Calculated properties

rev-vdW-DF2 predicts that an adsorbed H atom on the Si-terminated NbSi2(10-12) surface precovered with 13.7 F atoms/nm² (1.53 nm² cell) (remark: the surface itself rearranges; may include a further rebuilding of the surface) has a net Bader charge of the adsorbate of -0.61 e, a change in work function due to adsorption of -0.06 eV and an ω_max of the adsorbate (harmonic) of 1830 1/cm.